Computed values

When a neutral Ti-on-Al antisite in Ti2IrRhNi2Al2 (P-4m2) (32-atom cell, from the pure elements) is calculated with r2SCAN+rVV10, the E_f is 1.0 eV.

We ran SOGGA on Ti5Ni3 (P4/mmm) and found that its N(E) within ~0.2 eV of E_F is 1.100 states/eV per atom.

We ran r2SCAN meta-GGA on a neutral carbon vacancy defect (next to 2 Ta and 4 Ti) in orthorhombic Ti2TaNbC4 (No. 47) (32-atom simulation cell, with respect to the elemental phases) and found that its E_f is 1.0 eV.

When the tetragonal Tl2CdGeSe4 (001) surface (No. 121) (16.7 Å slab) is calculated with DFT-LDA (remark: doubtful), the electron work function is 5.5 eV.

We ran r2SCAN+SOC on the (100) surface of Sc2Pt5Zn (Pbam) (13.9 Å film) (remark: doubtful: it includes the strain energy of another functional's geometry) and found that its E_surf is 2.1 J m⁻².

When a substitutional gallium impurity at the cadmium site in orthorhombic Ba2CdSe3 (No. 62) (substituted fraction x = 1/8) is calculated with DFT-LDA (remark: doubtful: it includes the strain energy of another functional's geometry), the energy of substitution is 0.5 eV.

When a (001)-oriented slab of Ti3Zn2O (about 8 Å thick, orientation given in the ordered crystal's axes, with zirconium in place of the outermost titanium) is calculated with PBEsol+DMFT, the long-time d-shell moment in the paramagnet (maximum over sites) is 0.506 μ_B, the highest instantaneous on-site magnetic moment of the d electrons is 1.749 μ_B and the effective mass enhancement is 1.309.

When an ultrathin sheet of ScSb3Se4Te2 is calculated with revTPSS, the calculated bandgap is 0.9 eV.

When the hexagonal La3RhPt2In3 (10-10) surface (No. 189) (13.3 Å slab) is calculated with DFT (PBEsol), the electron work function is 3.1 eV.

When an ultrathin sheet of hexagonal Ag2BrI (No. 186) (1-layer slab) is calculated with r2SCAN+D3(BJ), the cleaving energy is 0.2 J m⁻².

When a substitutional copper impurity at the cadmium site (next to 4 Se) in monoclinic Cd4HgS3Se2 (No. 8) (substituted fraction x = 1/12) is calculated with DFT (PBEsol) (remark: doubtful: the moment doesn't fit the electron count, so bands are partly filled on this k-mesh), the net spin magnetisation per cell is 0.560 μ_B and the maximum local spin moment is 0.139 μ_B.

We ran r2SCAN meta-GGA on a neutral platinum vacancy defect (site 3 of 3) in tetragonal La2ScPt4Al3 (No. 115) (30 atoms/cell) and found that its average outward displacement of the defect's nearest neighbors is 0.057 angstrom and its greatest distance moved by any host atom is 0.155 angstrom.

We ran AM05 on a neutral antimony-on-phosphorus antisite in hexagonal Ti4C2SbP (No. 187) (32-atom simulation cell, with respect to the elemental phases) (remark: doubtful: it includes the strain energy of another functional's geometry) and found that its E_f is 1.9 eV.

When a neutral titanium-on-tungsten antisite in hexagonal W2TiMoTe8 (No. 187) (36-atom simulation cell, with respect to the elemental phases) is calculated with BEEF-vdW (remark: doubtful: it includes the strain energy of another functional's geometry), the E_f is -1.1 eV.

When a substitutional iron impurity at the vanadium site in tetragonal VW3Cr4 (No. 123) (substituted fraction x = 1/4) is calculated with r2SCAN meta-GGA (remark: doubtful: the cells may be in different spin or electronic states, so their differences needn't come from the stated change), the N(E) within ~0.4 eV of E_F is 0.417 states/eV per atom.

When a neutral H interstitial in HfTi2GeO8 (Pm) (24-atom cell) is calculated with PBEsol+SOC (remark: doubtful), the net spin magnetisation per cell is 0.999 μ_B and the maximum local spin moment is 0.282 μ_B.